First-principles data

With optB86b-vdW, we obtain for Fe2CoIr6 in P-31m a magnetic moment per atom of 0.7 μB per atom. With DFT (LDA), we obtain for Fe3PdC in Pm-3m, no. 221 a magnetic moment per atom of 1.3 μB per atom. Calculations on VO2At in Cmcm, no. 63 with r2SCAN+D3(BJ) yield a magnetic moment per atom of 0.2 μB per atom. Calculations on CsRb3Co2O4 in Amm2 with r2SCAN+rVV10 yield a magnetic moment per atom of 0.6 μB per atom. Calculations on Rh2Ni3 in Immm, no. 71 ((100)-plane biaxial strain: -1.5%, cell clamped out of plane) with optB88-vdW yield a magnetic moment per atom of 0.2 μB per atom. With AM05, we obtain for Co3Al in Fm-3m, no. 225 a magnetic moment per atom of 1.0 μB per atom. Calculations on MnFe3 in P63/mmc with MVS yield a magnetic moment per atom of 3.1 μB per atom. Calculations on ruthenium tribromide in C2/m, no. 12 with DFT (r2SCAN) yield a magnetic moment per atom of 0.2 μB per atom. Calculations on KFeI4 in P-4, no. 81 with DFT (PBEsol) yield a magnetic moment per atom of 0.0 μB per atom. Calculations on 1T-manganese diselenide (under biaxial strain of +1.5% in the (0001) plane) with DFT (LDA) yield a magnetic moment per atom of 0.9 μB per atom. Experiment gives MnSe2 (P-3m1) a saturation moment per atom of 1.3 μB (monolayer, film, approximate, MBE-grown on GaSe-seeded GaAs). With optB86b-vdW, we obtain for TiCo2Al2 in I4/mmm, no. 139 (at 2 gigapascals) a magnetic moment per atom of 0.5 μB per atom. Calculations on Co3Pt in Pm-3m with WC yield a magnetic moment per atom of 1.4 μB per atom.